| Crystal | Symmetry | System | Method | Remark | Result |
|---|---|---|---|---|---|
| SmCoSb2 | P4/nmm | - | PBEsol+DMFT | - | max. long-lived d moment (PM state) 0.556 Bohr magnetons; max. instantaneous d moment 1.457 Bohr magnetons; m*/m_band 1.969 |
| V₃Mn₂Fe | P4/mmm | - | PBEsol+DMFT | - | max. long-lived d moment (PM state) 0.924 Bohr magnetons; max. instantaneous d moment 2.014 Bohr magnetons; m*/m_band 1.868 |
| Rb2VF4 | I4/mmm | Cs substituting for Rb, 1 in 8 | PBEsol+DMFT | - | max. long-lived d moment (PM state) 2.981 Bohr magnetons; max. instantaneous d moment 3.011 Bohr magnetons |
| MnPt5P | P4/mmm | neutral Mn vacancy, 28-atom cell | PBEsol+DMFT | - | max. long-lived d moment (PM state) 4.173 Bohr magnetons; max. instantaneous d moment 4.247 Bohr magnetons |
| La₂MnIr₃ | R3̄m | - | PBEsol+DMFT | - | max. long-lived d moment (PM state) 3.385 Bohr magnetons; max. instantaneous d moment 3.596 Bohr magnetons |
| RhSn₂ | I4/mcm | - | PBEsol+DMFT | - | max. long-lived d moment (PM state) 0.046 Bohr magnetons; max. instantaneous d moment 1.154 Bohr magnetons |
| davemaoite (calcium metasilicate) | Pm3̄m | niobium-for-calcium substitution, site fraction 1/8 | PBEsol+DMFT | - | max. long-lived d moment (PM state) 2.820 Bohr magnetons; max. instantaneous d moment 2.902 Bohr magnetons |
| CrCdO₆I | P312 | - | PBEsol+DMFT | not the ground state | max. long-lived d moment (PM state) 2.902 Bohr magnetons; max. instantaneous d moment 3.056 Bohr magnetons |
| Mn₈Si | I4/mmm | - | PBEsol+DMFT | - | max. long-lived d moment (PM state) 0.545 Bohr magnetons; max. instantaneous d moment 2.093 Bohr magnetons |
| WFe4Al | F-43m | neutral Al-on-W antisite, 24-atom cell | PBEsol+DMFT | - | max. long-lived d moment (PM state) 1.072 Bohr magnetons; max. instantaneous d moment 2.037 Bohr magnetons |
| Sc₂FeZnB | C2/m | - | PBEsol+DMFT | - | max. long-lived d moment (PM state) 0.584 Bohr magnetons; max. instantaneous d moment 1.824 Bohr magnetons; m*/m_band 1.356 |
| Mn₂AgSnSe₄ | I4̄2m | indium-for-tin substitution, site fraction 1/4 | PBEsol+DMFT | - | max. long-lived d moment (PM state) 4.314 Bohr magnetons; max. instantaneous d moment 4.373 Bohr magnetons |